Crystal & Symmetry & System & Theory & Remark & Result \\
\hline
surface-hydroxylated m-HfO$_{2}$(001) (7.6 OH_br/nm²) & - & surface Hf atom (bonded to 6 O, and to As of the adsorbate; 1.1 Å below the adsorbate-free surface's top heavy atom) beside intact adsorbed AsH3, areal coverage of 0.95 per square nanometer & r²SCAN ΔSCF on r²SCAN+rVV10 geometries & its lab check passed, but had no case like this; less sure for a transition metal in a compound & Hf 4f7/2 core-level shift with respect to the substrate line -0.04 eV; Hf 4f7/2 XPS shift due to initial-state effects, measured from the substrate's own peak -0.17 eV; relaxation contribution to the Hf 4f7/2 chemical shift with respect to the substrate peak 0.13 eV \\
(0001)-cut slab of B4 (wurtzite, P63mc) ZnO with 7 cationic layers and vacuum on both sides & - & 2×2 cell, 2 OH⁻ on the positive face and 2 H⁺ on the negative face, 1 Ca substituting Zn per 36 Å² cell, dopants in the outermost cation layer of the positive face & LDA on r²SCAN+rVV10 geometries & not checked against measurements; sensitive to the arrangement of H & Δ[E$_{vac}$(+P face) − E$_{vac}$(−P face)] on doping 0.40 eV \\
conversion of adsorbed SiCH₃ and H into adsorbed CH₄ and Si on Si-terminated HfSi(210) (axes b < c < a) & - & - & rev-vdW-DF2 & this method missed its lab check; a lower path, on which other bonds change too, may exist & ΔE‡ from the separately adsorbed reactants 1.97 eV \\
AlN(10-10) (clean surface) & - & C atom (bonded to H and 2 C; 3.5 Å above the adsorbate-free surface's top heavy atom) of adsorbed Pt(MeCp)Me3 (with a ligand detached from its metal), areal coverage of 1.08 per square nanometer & r²SCAN+rVV10 & partly dissociated, with a bond stretched by over 18% & r(C-H) 1.08 Å; min. C-C bond distance 1.39 Å; longest C–C bond length 1.41 Å \\
α-PdCl$_{2}$(110) slab & - & reaction Pd* + 2 Cl* + N2H4(g) → Pd vacancy + PdCl2(N2H4)(g) at a top Pd atom (originally bonded to 4 Cl), lateral cell area of 1.55 nm² & r²SCAN+rVV10 & not checked against measurements & overall reaction energy per atom removed 3.19 eV \\
amorphous InGaZnO$_{4}$ generated with a cooling rate of 270 K/ps & - & O atom (bonded to 3 In and 1 Zn; 3.51 Å from the defect) at an O vacancy with one H 2.3 Å away (charge -1; as H on metal; the missing O was bonded to 2 In and 2 Zn; the metals nearest to the vacant site are Zn at 1.6 Å, In at 1.8 Å, Zn at 1.9 Å, In at 2.3 Å and Ga at 3.4 Å) & LAK on r²SCAN geometries & such values missed their lab check; a learned potential made the glass; it may ionize in a larger cell; metals trap two of the electrons, and in HSE06 such forms are almost never as stable as charge +1 & C_Q (e²qQ/h) of ¹⁷O 2.97 MHz \\
amorphous-phase Ga$_{2}$O$_{3}$ & - & Ga atom (bonded to 4 O; 2.76 Å from the defect) at an O vacancy (charge 0; the missing O was bonded to 3 Ga; nearest metals Ga at 1.4 Å, Ga at 1.8 Å, Ga at 2.2 Å, Ga at 2.8 Å and Ga at 3.0 Å) & HSE06 on r²SCAN geometries & such values missed their lab check; a learned potential made the glass & C_Q(⁷¹Ga) 14.1 MHz \\
α-cristobalite SiO2(101) with 4.9 single silanols per nm² & - & band of the O-H stretch of weakly hydrogen-bonded OH bonded to Si (one mode per cell) at the reacting site after the step O-HfCl3* + Me2NNH2 → O-HfCl2(NHNMe2)* + HCl (earlier: HfCl4 binds at O-H and loses Cl as HCl), 1.6 nm² cell & GGA-PBEsol & not checked against measurements; the product may have lower forms & surface-normal component of the infrared intensity per cell 5.1 km/mol \\
CH$_{4}$ on GaN(0001) with 0.75 F per top Ga atom & - & coverage 0.95 × 10¹⁴ cm⁻², molecular state & ωB97M-V//r²SCAN+rVV10 & not checked against measurements; the slab has an unscreened polarization field; a bond of the surface opens & adsorption energy, negative when adsorption is favourable -0.25 eV \\
h-boron nitride & P6$_{3}$/mmc & $\mathrm{C_{B}}$-$\mathrm{N_{B}}$ pair, at the measured lattice, charge 0, spin 1/2, about C1 symmetry, nucleus: B with 3 N at 1.45 to 1.47 Å, 2.49 Å from the atom with the most spin & PBEsol on HSE06 geometries & - & a$_{iso}$(¹¹B) 12.3 MHz; A$_{dip}$(¹¹B) (A∥ = A$_{iso}$ + 2A_dip) 2.54 MHz; boron-11 quadrupole coupling constant (QCC) 3.13 MHz; Voronoi spin population of the atom 0.037 electrons \\
reaction N2H4* → 2 NH2* on Ir(211) precovered with 1.6 hfac per nm² & - & 1.82 nm² cell, hfac: hexafluoroacetylacetonate & harmonic transition-state theory on r²SCAN+rVV10//rev-vdW-DF2 & the same calculation in rev-vdW-DF2 missed its lab check on clean surfaces' barriers; any barrier to entering the layer is left out & log10 of the reactive sticking probability at 300 °C, assuming no blocking by the layer 0.0 \\
bare α-Al2O3(0001) & - & F atom (bonded to S, and to Al of the surface) of intact adsorbed SF4, coverage 0.73 per nm² & PBEsol ΔSCF on r²SCAN+rVV10 geometries & its lab check passed, but had no case like this; partly dissociated, with a bond stretched by over 18%; at best metastable, as a reacted form is lower; less sure, as electrons probably drifted into a level that the hole pulls down & E$_{B}$(F 1s) (adsorbate-free surface E$_{vac}$ = 0, calibrated to one experimental line) 692.57 eV \\
amorphous In-Ga-Zn oxide (In:Ga:Zn = 1:2:1) & - & O atom (bonded to 1 In, 1 Ga and 1 Zn; 3.75 Å from the defect) at interstitial H (charge +1; as a hydroxyl; nearest metals Zn at 2.3 Å, In at 2.4 Å, Ga at 2.6 Å, In at 2.6 Å and Ga at 2.8 Å) & LAK on r²SCAN geometries & such values missed their lab check; a learned potential made the glass & C_Q (e²qQ/h) of ¹⁷O 5.07 MHz \\
reaction HCl* → Cl* + H* on Al/Cu-terminated η2-CuAl(001) (axes b < c < a) & - & - & harmonic transition-state theory on r²SCAN+rVV10//rev-vdW-DF2 & the same calculation in rev-vdW-DF2 missed its lab check on barriers & log10 of the forward rate constant in s⁻¹ at 200 °C 12.3; log10 of the forward rate constant in s⁻¹ at 300 °C 12.3; log10 of the forward rate constant in s⁻¹ at 400 °C 12.3; log₁₀(k_−1/s⁻¹), reverse step, per site with θ = 1 for each reacting adsorbate, T = 300 °C -2.0; common logarithm of the reaction probability per molecule striking the surface from the gas at 300 °C -0.1 \\
gas-phase ion-pair formation e⁻ + ZrCp(OH)2 → ZrCp(OH)⁺ + OH⁻ + e⁻ & - & - & CCSD(T)//ωB97X-D3(BJ) & not checked against measurements & 0 K thermochemical limit for the reaction 9.59 eV \\
4H-SiC(0001), with one H on each top Si atom, after replacing 3.1 H per nm² by Br & - & reaction H(surface) + HBr(g) → Br(surface) + H2(g), 0.98 nm² cell & HSE06//r²SCAN+rVV10 & r2SCAN+rVV10 missed its lab check on metals; on the hexagonally stacked one of this polytype's two terraces & average ΔE of reaction over the coverage range from zero to the present coverage -0.68 eV; mean energy change of the reaction on going from 1.0 nm⁻² to this coverage -0.67 eV \\
gas-phase dissociative electron attachment e⁻ + SnMe3(NHMe) → SnMe3 + NHMe⁻ & - & - & CCSD(T)//ωB97X-D3(BJ) & not checked against measurements & 0 K thermochemical limit for the reaction 2.62 eV \\
molybdenum & Im-3m & cleavage fracture on a (100) plane decorated with Ta_Mo substitutional defects, Ta coverage 2.52 atoms nm⁻² or 1 per 4 primitive 1×1 cells, no net cell charge, cleavage through a 1.58 Å interlayer gap & PBEsol on rescaled r²SCAN geometries & the same calculation in r2SCAN missed its lab check; may be of another magnetic state & relaxed ΔW$_{sep}$ per Ta atom (bulk-to-surface E$_{seg}$, negative if embrittling) 0.21 eV; relative change in relaxed W$_{sep}$ vs. the pure crystal 1.2 % \\
amorphous In-Ga-Zn oxide (In:Ga:Zn = 2:1:3) & - & O atom (bonded to 1 In and 2 Ga; 3.84 Å from the defect) at an O vacancy (charge 0; the missing O was bonded to 3 In and 1 Zn; nearest metals In at 2.2 Å, In at 2.3 Å, Zn at 2.4 Å, Zn at 3.2 Å and Zn at 3.2 Å) & r²SCAN & such values missed their lab check; a learned potential made the glass; it may ionize in a larger cell; includes a lasting rearrangement of the glass & C_Q (e²qQ/h) of ¹⁷O 5.26 MHz; electric field gradient asymmetry parameter 0.52 \\
non-crystalline In–Ga–Zn oxide with [In]:[Ga]:[Zn] = 3:2:1 & - & O atom (bonded to 1 In, 1 Ga and 2 Zn; 2.92 Å from the defect) at interstitial H (charge -1; as H on metal; nearest metals Zn at 1.7 Å, Zn at 1.8 Å, Ga at 3.1 Å, Zn at 3.1 Å and Ga at 3.2 Å) & HSE06 on r²SCAN geometries & such values missed their lab check; a learned potential made the glass; usually not the lowest form at this charge & C_Q (e²qQ/h) of ¹⁷O 1.79 MHz \\
aqueous conversion of [TaO(C6H5O7)(OH)2]²⁻ (distorted octahedral, singlet, ligand bound by 1 alcohol O and 2 carboxyl O, protonated at carboxyl O) to [Ta(C6H4O7)(OH)3(H2O)]²⁻ (pentagonal bipyramidal, singlet, ligand bound by 1 alcohol O and 2 carboxyl O) & - & balanced by liquid water; ligand, in any protonation state: citrate & PBE0-D3(BJ)/SMD//B3LYP-D4 with no outer waters & not checked against measurements & change in standard Gibbs free energy at 25 °C 35.0 kJ mol⁻¹ \\
bare Au(100) following chlorine adsorption, 17.8 × 10¹⁴ cm⁻² Cl added & - & reaction HCl(g) → Cl(surface) + 1/2 H2(g), lateral cell area of 1.34 nm² & rev-vdW-DF2//r²SCAN+rVV10 & r2SCAN+rVV10 missed its lab check; a lower structure may exist; a rebuilt layer, which a real surface needn't reach & average ΔE of reaction over the coverage range from zero to the present coverage 0.17 eV \\
amorphous In-Ga-Zn oxide (In:Ga:Zn = 4:1:1) & - & O atom (bonded to 1 In, 1 Ga and 1 Zn; 3.22 Å from the defect) at an O vacancy holding two H (charge 0; as two H on metals; the missing O was bonded to 3 In and 1 Zn; nearest metals In at 2.2 Å, Zn at 2.2 Å, In at 2.3 Å, In at 2.5 Å and Ga at 3.2 Å) & HSE06 on r²SCAN geometries & such values missed their lab check; a learned potential made the glass & C_Q (e²qQ/h) of ¹⁷O 5.27 MHz \\
amorphous InGaO_x (In/Ga = 2/1) & - & H atom (neighbours Ga at 1.77 Å (which has 4 O), Ga at 1.79 Å (4 O); nearest O at 2.60 and 2.70 Å) at an O vacancy holding one H (charge +1; as H on metal; the missing O was bonded to 1 In and 2 Ga; nearest metals Ga at 1.8 Å, Ga at 2.0 Å, In at 2.6 Å, In at 3.3 Å and In at 3.3 Å) & LAK on r²SCAN geometries & such values missed their lab check, which had only other elements; a learned potential made the glass & ²H C_Q 0.070 MHz; electric field gradient asymmetry parameter 0.09 \\